| Compound | Case | Functional | Remark | Result |
|---|---|---|---|---|
| OH adsorbed on AlN(0001), with three F for every four top Al atoms | coverage 1.00 per nm², intact | r2SCAN+rVV10 | the slab has an unscreened polarization field; a bond of the surface opens | shortest bond from adsorbate O to surface Al 1.83 Å; shortest H-bond distance r(H···F), adsorbate O-H donor 1.96 Å; largest change in O-H bond length on adsorption -0.006 Å |
| Ni(dmap)2 adsorbed on Al/Ni-terminated NiAl(110) precovered with 1.2 dmap per nm² | 1.64 nm² cell, dmap: 1-dimethylamino-2-propoxide | rev-vdW-DF2 | the layer has a lower arrangement that the search missed; the search may have missed a lower arrangement of the layer | shortest O–Al bond length between adsorbate and surface 1.86 Å; r_max(C–C), adsorbate-internal bonds 1.53 Å; maximum Ni–O bond distance in the adsorbate 2.06 Å; C–O bond length in the adsorbate 1.42 Å; maximum Ni–N bond distance in the adsorbate 2.20 Å; maximum C–N bond distance in the adsorbate 1.49 Å |